Q: What does MACE-MPA-0 (machine-learned potential) give for AlGa3NP2Sb [Pmm2]?
A: The bulk elastic modulus is 76 GPa.

Task: estimate the MACE-MPA-0 (machine-learned potential) result for MgZnO2 [P3m1].
Answer: atomic volume 12 Å³ per atom

Task: estimate the MVS result for chalcopyrite zinc silicon nitride (10 GPa).
Answer: calculated band gap Eg 3.9 eV

Q: What does PBEsol give for orthorhombic lanthanum yttriate [Pnma] (remark: without LO-TO splitting)?
A: The maximum zone-center phonon frequency (no LO-TO splitting) is 604 cm-1.